Calculated properties

* intermetallic Rh3CoAl4 [P4/mmm]: LDA (VWN) density of states within about 0.4 eV of the Fermi level 0.346 states/eV per atom, largest spin moment on one atom 0.001 μB
* 6H-silicon carbide [P6_3mc], Mo substitutional on Si (site 3 of 3), 1 out of 24: MACE-MPA-0 (machine-learned potential) substitution energy 3.32 eV
* intermetallic W6IrCo [Pm-3], In substitutional on Ir, 1 out of 4: r2SCAN density of states within about 0.4 eV of the Fermi level 0.794 states/eV per atom, spin polarisation near the Fermi level -9.00 %, net spin moment of the cell 9.412 μB, largest spin moment on one atom 1.681 μB
* intermetallic PdAuAl4(101) surface [P4/mmm], 13.7 Å thick layer: r2SCAN surface energy 1.25 J/m²
* strontium sulfide, (001)-cut slab, thickness of about 15 Å, with substitution of the outermost Sr by Zn: BLYP ionization energy 6.28 eV
* intermetallic PtCuAl4 [C2/m]: HSE06 theoretical band gap 0.00 eV
* RuAsP [P2/m], neutral Ru-on-As antisite, 24-atom cell, from the pure elements: PBEsol formation energy 3.85 eV
* intermetallic CaMgLaAg(110) surface [P4mm], 5.3 Å thick layer: PET-MAD-S 1.6 (machine-learned potential) surface energy 0.70 J/m²